Task: estimate the transition-state theory on rev-vdW-DF2//r²SCAN+rVV10 result for the reaction O-H* + TiCl4 → O-TiCl3* + HCl at a full inhibitor layer of acetic acid (bound by AcOH + OH* → C2H3O2* + H2O; 4.1 per nm²), less one molecule per cell, on amorphous TiO2 with 4.1 OH per nm² (1.46 nm² cell, gas at 10 Pa) (remark: not checked against measurements; one patch of a glass that a learned potential made; with estimated vibrations).
Answer: log10 of the net rate per site in s⁻¹ at 150 °C, ignoring competing reactions 3.8, log10 of the net rate per site in s⁻¹ at 250 °C, ignoring competing reactions 3.1 and log10 of the net rate per site in s⁻¹ at 350 °C, ignoring competing reactions 2.5

Q: What does PBE0-D3(BJ)/SMD//B3LYP-D4 give for the aqueous-phase reaction between H2O2 and GeF(SiH3)3 forming H2O and GeF(SiH3)2(OSiH3) (undissociated species, c = 1 mol/L, pure H2O as implicit solvent only) (remark: checked against only a few measurements)?
A: The Gibbs free energy of reaction at 25 °C is -416.8 kJ/mol.

Task: estimate the transition-state theory on rev-vdW-DF2//r²SCAN+rVV10 result for aniline adsorbed on clean Mo(110) (supercell area of 1.12 nm²) (remark: this method missed its lab check on desorption).
Answer: activation energy of non-dissociative desorption at 250 °C (Arrhenius) 3.17 eV, log10 k_des (k_des in s⁻¹) for desorption of the intact molecule at 150 °C -18.6, log10 k_des (k_des in s⁻¹) for desorption of the intact molecule at 250 °C -11.3, log10 k_des (k_des in s⁻¹) for desorption of the intact molecule at 350 °C -6.4 and log10 k_des (k_des in s⁻¹) for desorption of the intact molecule at 450 °C -2.9

Task: estimate the rev-vdW-DF2//r²SCAN+rVV10 result for the reaction Ru(EtCp)(dmpd) → Ru(dmpd)* + EtCp* (Ru(EtCp)(dmpd) = (2,4-dimethylpentadienyl)(ethylcyclopentadienyl)ruthenium) at a full inhibitor layer of pyridine (bound by pyridine → C5H4N* + ½ H2; 4.5 per nm²), less one molecule per cell, on bare TiN(100) (1.78 nm² cell) (remark: not checked against measurements; from a constrained structure, not a true saddle).
Answer: energy of the transition state with respect to the separated reactants 5.89 eV and shift of the transition-state energy by the inhibitor, inhibited less uninhibited surface, each at its best site 5.27 eV

Task: estimate the PBE0-D3(BJ)//ωB97X-D3(BJ) result for the initial complex formed between InCl3 and CH3OH in the gas phase before protolytic cleavage to In(CH3O)Cl2 and HCl (multiplicity: singlet) (remark: not checked against measurements).
Answer: enthalpy relative to the separated reactants at 298 K -86.4 kJ/mol

Q: What does PBE0-D4//rev-vdW-DF2 give for solid W(C3H6N2)(CO)5 (C3H6N2 has SMILES [C-]1=[NH+]CCN1) (crystalline molecular solid, P-1 symmetry, primitive-cell Z = 2) (remark: the same calculation in rev-vdW-DF2 missed its lab check on differences between like compounds; melting and decomposition are ignored; this method overstates metal-organics' vapor pressures, on average over tenfold; a very soft mode may overstate the entropy and pressure)?
A: The log10(p_vap/Pa) at 25 °C is -2.4, the log10(p_vap/Pa) at 75 °C is 0.5, the log10(p_vap/Pa) at 125 °C is 2.6, the log10(p_vap/Pa) at 175 °C is 4.2 and the T_subl at p_sat = 1 Torr is 387 K.

Task: estimate the RPBE ΔSCF on r²SCAN+rVV10 geometries result for a surface Ir atom (bonded to 9 Ir, and to N of the adsorbate; 0.1 Å above the adsorbate-free surface's top heavy atom; one of 3 alike) beside adsorbed atomic N on clean Ir(111) (0.98 nm⁻² coverage).
Answer: Fermi-referenced Ir 4f7/2 XPS binding energy calibrated to a single measured peak 60.74 eV and XPS chemical shift of Ir 4f7/2 from the substrate component -0.06 eV

Q: What does RPBE//rev-vdW-DF2 give for Al(CH3)2Cl adsorbed on Al/Sc-terminated Al3Sc(111) (remark: the same calculation in rev-vdW-DF2 missed its lab check; some starts fell apart, so it may be short-lived)?
A: The adsorbate binding energy (negative = attractive) is -0.59 eV and the formation energy ΔEf with respect to solid aluminum and gaseous CH4, HCl and H2 is -0.34 eV.

Task: estimate the PBE0-D3(BJ)/SMD//B3LYP-D4 result for the Ge–H oxidation reaction between the germanium model cluster GeH(GeH3)2-H and H2O2 in water (2 additional explicit water molecules, 1 M etchant, single-step oxidation) (remark: this method missed its lab check; B3LYP-D4 and ωB97M-V disagree, so the saddle may be misplaced; ωB97M-V's barriers for Ge and SiGe are far above those from measured etch rates).
Answer: maximum Gibbs energy rise from the reactants or any minimum to a later transition state at 25 °C 123.3 kJ/mol and log10(k_Eyring/s⁻¹) per bond at 25 °C with 1 mol/L etchant -8.8

Task: estimate the harmonic transition-state theory on r²SCAN+rVV10//rev-vdW-DF2 result for the surface reaction Ta(C2H5)F4* + H* → TaF4* + C2H6* on the Al-terminated Al3Ta(110) surface (remark: the same calculation in rev-vdW-DF2 missed its lab check on barriers).
Answer: 300 °C reverse rate constant per site at unit coverages, log10(k/s⁻¹) 2.6

Q: What does HSE06 give for a Ga vacancy near the interface of Al2O3 on GaN(0001) (4.2 Å into GaN from interface 2, N-face GaN (000-1) / Al2O3, 4-fold N coordination) (remark: one site in one model; the defect moves or rebonds away from this site; includes a wider rearrangement of the stack; not converged with the cell's size; an unsure charge correction; this method missed its lab check)?
A: The defect effective U parameter centered on charge state +3 is 1.03 eV.

Task: estimate the r2SCAN result for an In atom (neighbours O at 2.16, 2.20, 2.22, 2.23 and 2.23 Å; H at 1.90 Å; nearest metal In at 3.19 Å; 1.9 Å from the defect) at an O vacancy holding two H (charge 0; as two H on metals; the missing O was bonded to 4 In; nearest metals In at 2.1 Å, In at 2.1 Å, In at 2.3 Å, In at 2.5 Å and In at 3.5 Å) in indium zinc oxide (amorphous, 1 In per 1 Zn) (remark: such values missed their lab check, which had only other elements; a learned potential made the glass; includes a lasting rearrangement of the glass).
Answer: ¹¹⁵In C_Q 102 MHz and η (EFG) 0.44

Task: estimate the r²SCAN-D4//ωB97X-D3(BJ) result for the gas-phase ion-pair formation e⁻ + Hf(NMe2)3(NEtMe) → Hf(NMe2)3⁺ + NEtMe⁻ + e⁻ (remark: not checked against measurements).
Answer: thermochemical threshold at 0 K 8.59 eV

Q: What does HSE06 on r²SCAN geometries give for an O atom (bonded to 2 In, 1 Ga and 1 Zn; to 1 In, 1 Ga and 1 Zn without the defect; 3.45 Å from the defect) at interstitial H (charge +1; as a hydroxyl; nearest metals Ga at 2.4 Å, Zn at 2.5 Å, Ga at 2.5 Å, Ga at 2.8 Å and In at 2.9 Å) in a-In–Ga–Zn–O with cation ratio In:Ga:Zn = 2:2:1 (remark: such values missed their lab check; a learned potential made the glass; includes a lasting rearrangement of the glass)?
A: The ¹⁷O NMR quadrupolar coupling parameter C_Q is -1.84 MHz.

Q: What does PBEsol give for polar orthorhombic (Pca21) ZrO2 with uncompensated vacancies on 3.12% of the O sites (stress-free, Zr32O62 cell, single domain, axis 1 the long one and 3 along the polarization as counted from fluorite) (remark: not checked against measurements)?
A: The piezo coefficient d33 is -4.5 pm/V, the piezo coefficient d31 is -1.3 pm/V, the piezo coefficient d32 is -2.8 pm/V, the piezo coefficient d15 is -2.7 pm/V, the piezo coefficient d24 is 9.4 pm/V and the d33,f with in-plane substrate clamping, along c is -5.91 pm/V.

Q: What does r²SCAN+rVV10//rev-vdW-DF2 give for the reaction Ru(CH2CHCH2)(CH2CCH2)(cod)* → Ru(CH2CHCH2)(cod)* + CH2CCH2* on Ru(0001) (cod: 1,5-cyclooctadiene) (remark: this method puts whole depositions too far uphill; a bond is so stretched that an adsorbate may be little more than its pieces)?
A: The ΔE of reaction with adsorbates at infinite separation is -0.39 eV.